| formula | symmetry | functional | result |
|---|---|---|---|
| orthorhombic PdNiMg$_{4}$La$_{2}$ | #38 | DFT-r2SCAN | Pd quadrupolar coupling magnitude 215 MHz; highest zero-field quadrupole resonance frequency of the Pd nuclei 60.7 MHz |
| CuMnF6 | P-1 | r2SCAN+U | Mn quadrupolar coupling magnitude 30.2 MHz; highest zero-field quadrupole resonance frequency of the Mn nuclei 9.06 MHz |
| hexagonal AlCuNiHf | #187 | DFT-r2SCAN | Cu quadrupolar coupling magnitude 1.66 MHz; highest zero-field quadrupole resonance frequency of the Cu nuclei 0.831 MHz; electric field gradient V$_{zz}$ at Al 3.82 ×10²¹ V/m²; (V$_{xx}$ − V$_{yy}$)/V$_{zz}$ at the Al site 0.00; Al quadrupolar coupling magnitude 13.5 MHz; highest zero-field quadrupole resonance frequency of the Al nuclei 4.06 MHz |
| Pb2TeI2 | P-3m1 | r2SCAN+rVV10 | I quadrupolar coupling magnitude 13.3 MHz; highest zero-field quadrupole resonance frequency of the I nuclei 3.99 MHz |
| wilhelmkleinite (ZnFe$_{2}$As$_{2}$O$_{10}$H$_{2}$) | - | r2SCAN+U | As quadrupolar coupling magnitude 15.5 MHz; highest zero-field quadrupole resonance frequency of the As nuclei 7.79 MHz |
| hexagonal Co$_{2}$AsTe | #187 | DFT-r2SCAN | As quadrupolar coupling magnitude 70.3 MHz; highest zero-field quadrupole resonance frequency of the As nuclei 35.1 MHz; electric field gradient V$_{zz}$ at Te 2.15 ×10²¹ V/m²; (V$_{xx}$ − V$_{yy}$)/V$_{zz}$ at the Te site 0.00 |
| hexagonal ZnNi$_{2}$Zr | #194 | DFT-r2SCAN | Ni quadrupolar coupling magnitude 14.1 MHz; highest zero-field quadrupole resonance frequency of the Ni nuclei 7.07 MHz; electric field gradient V$_{zz}$ at Zn 6.97 ×10²¹ V/m²; (V$_{xx}$ − V$_{yy}$)/V$_{zz}$ at the Zn site 0.00; Zn quadrupolar coupling magnitude 20.6 MHz; highest zero-field quadrupole resonance frequency of the Zn nuclei 6.17 MHz |
| monoclinic OsSrNa$_{2}$O$_{6}$ | #14 | DFT-r2SCAN | Sr quadrupolar coupling magnitude 48.4 MHz; highest zero-field quadrupole resonance frequency of the Sr nuclei 7.77 MHz |
| InAsSe3 | Cmc21 | r2SCAN+rVV10 | As quadrupolar coupling magnitude 38.4 MHz; highest zero-field quadrupole resonance frequency of the As nuclei 20.2 MHz |
| hexagonal Pd$_{2}$La$_{2}$GeAs | #187 | DFT-r2SCAN | Ge quadrupolar coupling magnitude 14.9 MHz; highest zero-field quadrupole resonance frequency of the Ge nuclei 2.48 MHz; electric field gradient V$_{zz}$ at As -9.75 ×10²¹ V/m²; (V$_{xx}$ − V$_{yy}$)/V$_{zz}$ at the As site 0.00; As quadrupolar coupling magnitude 73.3 MHz; highest zero-field quadrupole resonance frequency of the As nuclei 36.6 MHz |
| Cs4SrH6 | R-3c | r2SCAN+rVV10 | H quadrupolar coupling magnitude 0.0091 MHz; highest zero-field quadrupole resonance frequency of the H nuclei 0.0075 MHz |
| orthorhombic Ga$_{3}$RuScY$_{2}$Ge$_{2}$ | #38 | DFT-r2SCAN | Ge quadrupolar coupling magnitude 41.9 MHz; highest zero-field quadrupole resonance frequency of the Ge nuclei 6.97 MHz |